Computed values

crystal  symmetry  theory  result
Sc2S3-type ytterbium(III) selenide  -  r2SCAN+rVV10  ε2^inter(2 eV) 1.4
BaEu2CoO5  Immm  r2SCAN+U  ε2^inter(3 eV) 0.49; ε2^inter(5 eV) 1.6